Calculated properties

When a vacancy of Hf in free-standing monolayer 1T-HfS2 is calculated with r2SCAN+rVV10+SOC (remark: one charge is never the lowest in HSE06 (negative U); such values missed their lab check), the (-/2-) thermodynamic transition level above the valence band edge is 0.99 eV, the (-/2-) thermodynamic transition level below the conduction band edge is 0.57 eV and the vacuum-aligned ε(-1/-2) is -5.65 eV. We ran DFT-HSE06 on the Nb_Si defect in elemental silicon (net spin 0 μB at charge +1 and 1 μB at charge 0) and found that its (+/0) thermodynamic transition level above the valence band edge is 0.39 eV and its donor ionization energy (+/0) is 0.75 eV. As measured, Si (Fd-3m) has a defect level below the conduction band of 0.62 eV (for Nb, donor, Nb implanted, junction space-charge techniques).